DFT results

Compound	Symmetry	System	Method	Bond length C-N (the shortest at the defect) [Å]	Net spin moment [μB]
h-BN	P6₃/mmc	defect pair of substitutional beryllium on the boron site and substitutional carbon on the boron site, at the measured lattice, charge 0, Cs symmetry	DFT-r2SCAN	1.325	0